Formula  Symmetry  Method  Result
scheelite scandium orthovanadate  -  r²SCAN  shear elastic modulus 52 GPa; Young modulus 143 GPa
Cs3Mo2I9  P-3m1  r2SCAN+rVV10  computed direct band gap 1.66 eV
Mn₂CoPd  Fm3̄m  r²SCAN  magnetization M 2.32 μB per atom
Rb₂LiLaBi₂  P4̄m2  r²SCAN  magnetization M 0.00 μB per atom
Sr₂MnOsO₆  P4/mnc  r2SCAN+rVV10  magnetization M 0.00 μB per atom
Rb₂HfOF₄  Pnma  r2SCAN+rVV10  computed direct band gap 5.67 eV
TlAgF₆  P4₂/m  r²SCAN  magnetization M 0.00 μB per atom
RbFe2F6  Imma  r2SCAN+rVV10  formation enthalpy -2.71 eV atom⁻¹